Simulation summary

We ran SevenNet-0 (machine-learned potential) on tetragonal Hg₃SSe₂ [I-4m2] and found that its bulk modulus K is 44 GPa.

We ran PET-OMat-S (machine-learned potential) on tetragonal intermetallic Fe₆PtNi₅ [P4/mmm] and found that its bulk modulus K is 99 GPa.

We ran vdW-DF-cx+U on loellingite FeAs₂ and found that its bulk modulus K is 139 GPa.

We ran LDA on Mg3NiO4 [Pm-3m] (remark: not the ground state) and found that its bulk modulus K is 190 GPa.

When rhombohedral lutetium indium gallium oxide (LuInGa₂O₆) [R3] is calculated with MACE-MPA-0 (machine-learned potential), the bulk modulus K is 154 GPa.

We ran r²SCAN on cubic Pd [Fm-3m] and found that its bulk modulus K is 186 GPa. In the lab, Pd (Fm-3m) shows a bulk modulus of 193.06 GPa (cubic, 298 K).

We ran PBE on cubic Lu₄PN₃ [Pm-3m] (remark: doubtful) and found that its bulk modulus K is 137 GPa.

We ran r²SCAN on diamond cubic Si [Fd-3m] and found that its bulk modulus K is 96 GPa. Experiment gives Si (Fd-3m) a bulk modulus of 98 GPa (isothermal).